amorphous form of InGaZnO4, O atom (bonded to 1 In, 1 Ga and 1 Zn; 2.83 Å from the defect) at an O vacancy holding one H (charge -1; as H on metal; the missing O was bonded to 2 Ga and 1 Zn; nearest metals Zn at 1.6 Å, Ga at 1.8 Å, Ga at 1.9 Å, Zn at 3.2 Å and In at 3.3 Å); LAK on r²SCAN geometries (remark: such values missed their lab check; a learned potential made the glass; it may ionize in a larger cell; metals trap two of the electrons, and in HSE06 such forms are almost never as stable as charge +1); C_Q (e²qQ/h) of ¹⁷O: 3.80 MHz